First-principles data

Task: estimate the EAM (force field) result for the (010) surface of Mo6Ag in Fmmm (4.4 Å film).
Answer: surface energy per unit area 1.90 J/m²

Q: What does rVV10 give for a 2D sheet of titanium(III) chloride (TiCl₃) in C2/c (1-layer)?
A: The density of states within about 0.2 eV of the Fermi energy is 0.637 states/eV per atom, the spin polarization around the Fermi energy is 99.89 % and the largest local magnetic moment (spin contribution) is 0.811 Bohr magnetons.

Q: What does EAM (force field) give for the (100) surface of Co3Ni8 in C2/m (11.3 Å film)?
A: The surface energy per unit area is 2.74 J/m².

Task: estimate the GGA-PBEsol result for the TaCo₃ (100) surface in I4/mmm (film thickness 7.2 Å).
Answer: mean nearest-neighbour distance 2.474 Å, slab thickness d between the centres of the outermost atoms 5.416 Å and shortest nearest-neighbor distance 2.433 Å